DFT results

Ti4Co7Ni (space group P2/m), 10 GPa
functional: PBEsol+DMFT
largest persistent d-electron local moment in the paramagnet: 0.216 Bohr magnetons
maximum instantaneous local moment of a d shell: 1.635 Bohr magnetons
quasiparticle mass renormalisation: 1.369

titanium monofluoride (space group R-3m), -1% equibiaxial strain in (0001)
functional: PBEsol+DMFT
largest persistent d-electron local moment in the paramagnet: 0.059 Bohr magnetons
maximum instantaneous local moment of a d shell: 1.552 Bohr magnetons
quasiparticle mass renormalisation: 1.242

YPdAuAg (space group F222)
functional: PBEsol+DMFT
largest persistent d-electron local moment in the paramagnet: 0.016 Bohr magnetons
maximum instantaneous local moment of a d shell: 0.691 Bohr magnetons
quasiparticle mass renormalisation: 1.006

BaTiN2 (space group I-42d), 10 GPa
functional: PBEsol+DMFT
largest persistent d-electron local moment in the paramagnet: 0.000 Bohr magnetons
maximum instantaneous local moment of a d shell: 1.382 Bohr magnetons

Ni2Ga2Ge (space group P-3m1)
functional: PBEsol+DMFT
largest persistent d-electron local moment in the paramagnet: 0.014 Bohr magnetons
maximum instantaneous local moment of a d shell: 0.968 Bohr magnetons
quasiparticle mass renormalisation: 1.115

TiRuFeAl (space group I-4m2)
functional: PBEsol+DMFT
largest persistent d-electron local moment in the paramagnet: 0.626 Bohr magnetons
maximum instantaneous local moment of a d shell: 1.811 Bohr magnetons
quasiparticle mass renormalisation: 1.516

TiTa2Ru (space group F-43m), 9 GPa
functional: PBEsol+DMFT
largest persistent d-electron local moment in the paramagnet: 0.093 Bohr magnetons
maximum instantaneous local moment of a d shell: 1.588 Bohr magnetons
quasiparticle mass renormalisation: 1.061

V2CN (space group Amm2), in the Ta2CN lattice
functional: PBEsol+DMFT
largest persistent d-electron local moment in the paramagnet: 0.222 Bohr magnetons
maximum instantaneous local moment of a d shell: 1.787 Bohr magnetons
quasiparticle mass renormalisation: 1.304

TaMoCuPt (space group Pmmm), on the lattice of TaMoIrPt
functional: PBEsol+DMFT
largest persistent d-electron local moment in the paramagnet: 0.240 Bohr magnetons
maximum instantaneous local moment of a d shell: 1.774 Bohr magnetons
quasiparticle mass renormalisation: 1.118

CaYRh2 (space group Fm-3m), in the CaYPt2 lattice
functional: PBEsol+DMFT
largest persistent d-electron local moment in the paramagnet: 0.042 Bohr magnetons
maximum instantaneous local moment of a d shell: 1.086 Bohr magnetons
quasiparticle mass renormalisation: 1.070

In2Ti2O7 (space group C2/m), -2% equibiaxial strain in (001)
functional: PBEsol+DMFT
largest persistent d-electron local moment in the paramagnet: 0.000 Bohr magnetons
maximum instantaneous local moment of a d shell: 1.197 Bohr magnetons

TaNbRu (space group Fmm2)
functional: PBEsol+DMFT
largest persistent d-electron local moment in the paramagnet: 0.146 Bohr magnetons
maximum instantaneous local moment of a d shell: 1.724 Bohr magnetons
quasiparticle mass renormalisation: 1.135

MoWGe4 (space group Cmmm)
functional: PBEsol+DMFT
largest persistent d-electron local moment in the paramagnet: 0.000 Bohr magnetons
maximum instantaneous local moment of a d shell: 1.709 Bohr magnetons
quasiparticle mass renormalisation: 1.041

T′-phase lanthanum cuprate
functional: PBEsol+DMFT
largest persistent d-electron local moment in the paramagnet: 0.152 Bohr magnetons
maximum instantaneous local moment of a d shell: 0.727 Bohr magnetons
quasiparticle mass renormalisation: 1.452

NbPd2 (space group Immm)
functional: PBEsol+DMFT
largest persistent d-electron local moment in the paramagnet: 0.124 Bohr magnetons
maximum instantaneous local moment of a d shell: 1.765 Bohr magnetons
quasiparticle mass renormalisation: 1.116

HfAl2Mn3 (space group P4/mmm)
functional: PBEsol+DMFT
largest persistent d-electron local moment in the paramagnet: 2.826 Bohr magnetons
maximum instantaneous local moment of a d shell: 3.136 Bohr magnetons

MgV2F6 (space group C2/m)
functional: PBEsol+DMFT
remark: not the ground state
largest persistent d-electron local moment in the paramagnet: 2.986 Bohr magnetons
maximum instantaneous local moment of a d shell: 3.017 Bohr magnetons

SrCa2LaNi (space group P4/mmm), -2.25% equibiaxial strain in (100)
functional: PBEsol+DMFT
largest persistent d-electron local moment in the paramagnet: 0.009 Bohr magnetons
maximum instantaneous local moment of a d shell: 0.924 Bohr magnetons
quasiparticle mass renormalisation: 1.022

CaTiN2 (space group P4/nmm), in the CaHfN2 lattice
functional: PBEsol+DMFT
largest persistent d-electron local moment in the paramagnet: 0.031 Bohr magnetons
maximum instantaneous local moment of a d shell: 1.369 Bohr magnetons

Zr2Fe2Al (space group Immm), [100] axis strained uniaxially by -3%
functional: PBEsol+DMFT
largest persistent d-electron local moment in the paramagnet: 0.326 Bohr magnetons
maximum instantaneous local moment of a d shell: 1.805 Bohr magnetons
quasiparticle mass renormalisation: 1.276

Sc4Mo4Sn3Ge (space group I4mm), on the lattice of Sc4Nb4Sn3Ge
functional: PBEsol+DMFT
largest persistent d-electron local moment in the paramagnet: 0.140 Bohr magnetons
maximum instantaneous local moment of a d shell: 1.791 Bohr magnetons
quasiparticle mass renormalisation: 1.072

TaTiV2N4 (space group Pmm2)
functional: PBEsol+DMFT
largest persistent d-electron local moment in the paramagnet: 0.403 Bohr magnetons
maximum instantaneous local moment of a d shell: 1.729 Bohr magnetons
quasiparticle mass renormalisation: 1.347

TiTaWAl (space group P4mm)
functional: PBEsol+DMFT
largest persistent d-electron local moment in the paramagnet: 0.077 Bohr magnetons
maximum instantaneous local moment of a d shell: 1.605 Bohr magnetons
quasiparticle mass renormalisation: 1.041

RhAsTe (space group Pmn21)
functional: PBEsol+DMFT
largest persistent d-electron local moment in the paramagnet: 0.000 Bohr magnetons
maximum instantaneous local moment of a d shell: 1.160 Bohr magnetons
quasiparticle mass renormalisation: 1.042